Formula	Symmetry	System	experimental value	Theory	Result
ordered Ga0.25Al0.75Sb0.5As0.5	Amm2	-	-	DFT-PBEsol	lattice constant a 4.187 Å; lattice constant b 8.367 Å; lattice constant c 11.83 Å
Ir3Co7	P3m1	nickel-on-cobalt substitution (site 6 of 7), 14.3% Ni doping	-	DFT-PBEsol	lattice constant a 2.601 Å; lattice constant c 20.16 Å; mean distance from the doped site to its 12 nearest neighbours 2.560 Å; change in volume per atom 0.123 %
ordered Hf1.5Zr1.5N2O3	Cm	silicon-on-nitrogen substitution (site 4 of 4), site fraction 1/8	-	DFT-PBE	lattice constant a 10.63 Å; lattice constant b 4.056 Å; lattice constant c 10.71 Å; change in volume per atom 0.601 %
NbWS2Se2	P3m1	-	-	PBE+D3(BJ)	lattice constant a 3.285 Å; lattice constant c 12.35 Å
lead monoxide	Pmn21	-	PbO (phase not stated): density 9.21 g/cm³	rev-vdW-DF2	lattice constant a 3.528 Å; lattice constant b 6.056 Å; lattice constant c 3.571 Å; density 9.715 g/cm³; mean distance to the nearest neighbour 2.250 Å; mean spacing of the layers 6.056 Å
wurtzite SiGe	P63mc	Sb substituting for Si, 1 in 18	-	DFT (LDA)	lattice constant a 3.913 Å; lattice constant c 6.409 Å; mean distance from the doped site to its 4 nearest neighbours 2.605 Å; change in volume per atom 1.603 %
WC-type niobium mononitride	-	tantalum-on-niobium substitution, 25% Ta doping	-	DFT-PBE	lattice constant a 2.958 Å; lattice constant c 2.886 Å; mean distance from the doped site to its 6 nearest neighbours 2.229 Å; change in volume per atom 0.055 %
HfZrTaSe6	-	Bi substituting for Se (next to 2 Ta and 1 Zr) in a sheet, 1 in 18	-	DFT-PBEsol	lattice constant a 3.604 Å; lattice constant b 18.81 Å; height between the outermost atoms 3.696 Å; mean distance from the doped site to its 3 nearest neighbours 2.957 Å; change in area per atom -0.373 %